formula  system  theory  remark  result
clean antimony-terminated silicon (001) surface, 2×1  reaction Si (adatom) + Sb (top layer) → Si (top layer) + Sb (adatom) (an adatom's exchange into the top layer), surface cell area 2.36 nm²  HSE06-D3(BJ)//r²SCAN+rVV10  not checked against measurements  reaction barrier 0.91 eV; reverse activation energy 1.10 eV
OH/NH-covered β-Si3N4(0001), with 6.0 OH nm⁻² and 6.0 NH nm⁻²  reaction O-H* + hexyne → O-(hexyne·H)* (hexyne = 3-hexyne), 1.50 nm² surface unit cell  ωB97M-V//r²SCAN+rVV10  r2SCAN+rVV10 missed its lab check on barriers; the slab has a lower form  energy barrier with respect to the adsorbed state 2.10 eV; transition-state energy relative to the separated reactants 1.41 eV